Computed values

formula	space group	system	theory	remark	result
ordered Hf0.5Zr0.5O2	#7	lanthanum-tantalum pair (La_Zr–Ta_Hf), polar orthorhombic phase, Hf and Zr in alternate (001) planes, charge +1, spin 1/2, about C1 symmetry, nucleus: O with 1 O at 2.07 Å, 2 Hf at 2.20 to 2.33 Å and 2 Zr at 2.22 to 2.27 Å, 2.07 Å from the atom with the most spin	r2SCAN on HSE06 geometries	a lower, rearranged state exists; in a test radical the isotropic part was over 25% off the all-electron value	¹⁷O A_iso -86.4 MHz; ¹⁷O dipolar hyperfine coupling T (A∥ = a_iso + 2T) -62.7 MHz
elemental silicon	-	sulfur-tin pair (S_Si–Sn_Si), charge +1, spin 1/2, about C3v symmetry, nucleus: Sn with 3 Si at 2.53 Å and 1 S at 2.65 Å, part of the defect, 4.03 Å from the atom with the most spin	HSE	probably depends on the cell's size; the isotropic part lacks core polarization	principal ¹¹⁹Sn hyperfine coupling constant of smallest magnitude 40.3 MHz; intermediate-magnitude principal component of the tin-119 hyperfine interaction 40.3 MHz; largest-magnitude principal value of the ¹¹⁹Sn hyperfine tensor -122 MHz
monoclinic HfO2	P21/c	Nb on Hf's site next to Y on Hf's site, charge +1, spin 1/2, about C1 symmetry	DD-PBE0 on HSE06 geometries	-	integrated spin density summed over all Hf sites -0.03 electrons; integrated spin density summed over all Nb sites 0.00 electrons; integrated spin density summed over all O sites 1.04 electrons; integrated spin density summed over all Y sites 0.00 electrons
surface step TiCl_ads → Ti_ads + Cl_ads on Al3Ti(110) (Al-terminated) with 10.7 C per nm² preadsorbed	-	lateral cell area: 1.4 nm²	rev-vdW-DF2	this method missed its lab check on clean surfaces' barriers; the layer has a lower arrangement that the search missed; the surface itself rearranges; may include a further rebuilding of the surface	change in transition-state energy from the clean surface, with both energies relative to the gas -2.85 eV
Ru(0001), with a quarter layer of O in hcp hollows (2×2)	-	band of the rock of CH3 bonded to C (the higher in wavenumber of 2 such; one mode per cell) at the reacting site after the step Pt(MeCp)Me3 → Pt(MeCp)Me2* + Me*, 1.0 nm² cell	r2SCAN+rVV10	not checked against measurements; the product may have lower forms	infrared intensity I⊥ (per cell, field perpendicular to the surface plane) 2.1 km/mol
aqueous F⁻ attack on cluster-modeled low-k organosilicate (Si(OH)3-CH3) with Si-C bond rupture	-	plus 4 explicit H2O, etchant conc. 1 M, proceeding associatively	PBE0-D3(BJ)/SMD//B3LYP-D4	this method missed its lab check	Gibbs free energy of the reactant complex relative to the separated reactants at 25 °C 8.2 kJ/mol; ΔG‡(TS1) vs. separated reactants (Si–F formation, 25 °C) 56.7 kJ/mol; Gibbs free energy of the intermediate (adduct) relative to the separated reactants at 25 °C 43.9 kJ/mol; Gibbs energy at 25 °C of the second transition state, where the Si–C bond is cleaved and hydrogen is transferred, referenced to infinitely separated reactants 156.1 kJ/mol; Gibbs free energy of the product complex relative to the separated reactants at 25 °C -66.5 kJ/mol
a 2-atom Re cluster on bare RuAl(110)	-	lowest flat-lying form	GGA-PBEsol	-	closest Re···Re contact within the cluster 2.46 Å; minimum distance to surface Ru atoms 2.39 Å; qB(cluster) -0.50 e; Σm_Hirshfeld over the cluster atoms (spin only) 0.0 μ_B; E_adh, frozen free-cluster reference (positive = bound) 10.76 eV
m-zirconium oxide	-	niobium-hydrogen pair (Nb_Zr–H_i), lowest-energy configuration for each charge state	HSE	not checked against measurements	ΔV_rel (q = +1, EF = EV) -1.4 Å³; V_rel (q = +1, EF = CBM) -2.0 Å³
gas-phase dissociation SbMe2(OiPr) → SbMe(OiPr) + CH3	-	-	ωB97M-V//ωB97X-D3(BJ)	not checked against measurements	bond dissociation energy (BDE) at 0 K 2.51 eV
reaction Si(CH3)2(N(CH3)2)* → Si(CH3)(N(CH3)2)* + CH3* on W(110)	-	-	harmonic transition-state theory on r2SCAN+rVV10//rev-vdW-DF2	the same calculation in rev-vdW-DF2 missed its lab check on barriers	200 °C forward rate constant, log10(k/s⁻¹) 7.2; 300 °C forward rate constant, log10(k/s⁻¹) 8.3; 400 °C forward rate constant, log10(k/s⁻¹) 9.0; log10 of the reverse rate constant in s⁻¹ at 300 °C, per site at unit coverages 1.2
C-doped AlN (P63mc, 1.39% of Al sites substituted, 6.7×10²⁰ cm⁻³)	-	supercell with periodic neutral dopants, lattice constants from r2SCAN for the undoped host, m site, no spin-orbit	TASK on r2SCAN geometries	not checked against measurements; another form is close in energy, and other methods may prefer it	carbon character of the conduction band edge 6.2 %; spin splitting at the bottom of the conduction band (E_minority − E_majority) 0.158 eV
Si vacancy close to the Si(001)/SiO2 interface in model no. 3	-	2.1 Å into the Si from interface 1, at a site bonded to 4 Si	HSE	one site in one model; the defect moves or rebonds away from this site; includes a wider rearrangement of the stack; its rebonding leaves an atom further out short of a bond; this method missed its lab check	effective U for charge state +1 0.56 eV; effective U for charge state 0 0.27 eV; effective U for charge state -1 0.71 eV
α-aluminium oxide	-	germanium-hafnium pair (Ge_Al–Hf_Al), lowest-energy configuration for each charge state	HSE	not checked against measurements	ΔE^f (q = 0, hydrostatic, ΔV/V0 = -1.5%) 484 meV; ΔE^f (q = 0, hydrostatic, ΔV/V0 = +1.5%) -471 meV; E_form(ε_biax = -2%) − E_form(ε_biax = 0), (001) plane, q = 0 1128 meV; E_form(ε_biax = +2%) − E_form(ε_biax = 0), (001) plane, q = 0 -1076 meV; ΔEf (q = 0) at -1% strain under uniaxial stress along [100] 194 meV; ΔEf (q = 0) at +1% strain under uniaxial stress along [100] -192 meV
GaAs(110) (clean surface)	-	C atom (bonded to H, 2 C and Pt) of intact adsorbed Pt(MeCp)Me3, adsorbate coverage of 0.74 per nm²	r2SCAN on r2SCAN+rVV10 geometries	partly dissociated, with a bond stretched by over 18%	ground-state q_Bader(C) -0.16 e; final-state partial charge on C from Bader analysis, including the charge of the core hole -1.21 e; adsorbate's uptake of Bader electrons in response to core ionisation (overstates the charge transfer) 0.22
α-cristobalite SiO2(101) with 4.9 single silanols per nm²	-	band of the O-H stretch of OH bonded to Hf (the highest in wavenumber of 3 such; one mode per cell) at the reacting site before the step Hf-O-H* + SiH(NMe2)3 → Hf-O-SiH(NMe2)2* + HNMe2 (earlier: HfCl4 binds at O-H and loses Cl as HCl, then H2O replaces the grafted group's Cl with OH, releasing HCl (three times)), 1.6 nm² cell	rev-vdW-DF2	not checked against measurements	infrared intensity I⊥ (per cell, field perpendicular to the surface plane) 99 km/mol
cubic Sc2O3	Ia-3	Zr on Sc's site next to a vacancy of O, in its lowest form at each charge	DD-r2SCAN	the supercell may bias an open shell's anisotropy; not checked against measurements	minimum principal component of the elastic dipole tensor for q = 0 (positive = expansive) 0.6 eV; middle principal value of the elastic dipole tensor Pij at q = 0 (positive = expands the crystal) 2.3 eV; highest principal component of the elastic dipole tensor, P_max (charge state 0, positive for expansion of the host) 4.0 eV